DFT results

[SevenNet-l3i5 (machine-learned potential)] Ba2SrTi3O9 (Cmmm, No. 65), ε_biax = +2% in the (001) plane: average volume per atom = 13.2 Å³ per atom
[MACE-MPA-0 (machine-learned potential)] rock-salt yttrium monoselenide (Fm-3m, No. 225), ε_biax = -3% in the (001) plane: ΔE vs. the undeformed cell = 30.77 meV per atom, average in-plane stress (tensile positive) = -7.410 GPa
[PBE+U] YV2SbO6 (R3, No. 146): largest atomic spin magnetic moment = 2.630 Bohr magnetons
[SCAN] ordered Ta0.5Nb0.5Al2 (P2, No. 3), at the lattice parameters of TaNbSi4: average DOS within approximately ±0.4 eV of the Fermi level = 0.667 states/eV per atom
[vdW-DF-cx] ordered Mg0.75Zn0.25O (P4/mmm, No. 123): average volume per atom = 9.7 Å³ per atom
[PET-OMAD-S (machine-learned potential)] rock-salt scandium monosulfide (Fm-3m, No. 225), ε_biax = +1.5% in the (110) plane: ΔE vs. the undeformed cell = 4.506 meV per atom, average in-plane stress (tensile positive) = 2.762 GPa
[DFT-r2SCAN] In2Ga3Al3N8 (Pm), -3% biaxial strain in the (001) plane, other dimensions held: mean nearest-neighbour distance = 1.900 Å, smallest first-neighbour distance of aluminum = 1.841 Å, longest Al bond length in the first coordination shell = 1.896 Å
[DFT-r2SCAN] ThGa2 (I41/amd), +1.6% biaxial strain in the (001) plane, other dimensions held: lowest ω_opt(Γ) (< 0 if imaginary) = 48.93 cm⁻¹
[DFT-PBE] Cs2IBr (Fm-3m), +1.6% biaxial strain in the (001) plane, other dimensions held: ΔE vs. the undeformed cell = 2.045 meV per atom, average in-plane stress (tensile positive) = 0.413 GPa
[DFT-PBEsol] nickel oxide (NiO) (R-3m, No. 166), ε_biax = +2% in the (0001) plane: ε_⊥ (normal to the (0001) plane) = -2.570 %
[SevenNet-l3i5 (machine-learned potential)] C14 Laves phase Fe2Nb: average volume per atom = 13.0 Å³ per atom
[SevenNet-0 (machine-learned potential)] CdSnSSe (P4/mmm, No. 123), under 2 GPa: average volume per atom = 23.5 Å³ per atom
[DFT-PBEsol] BiSbTe3, ultrathin sheet, -1.5% equibiaxial in-plane strain: VBM depth below vacuum = 5.00 eV
[HSE06@PBE] ordered Sn0.25Ge0.75O2 (P2, No. 3), uniaxially strained by -1% along [001]: theoretical bandgap energy = 3.46 eV
[HSE06@PBE] Y2HfGeO7 (Cm), +1.6% uniaxial strain along [010]: theoretical bandgap energy = 6.05 eV
[MACE-MPA-0 (machine-learned potential)] NiRu2Al3 (P-3m1, No. 164): average volume per atom = 13.1 Å³ per atom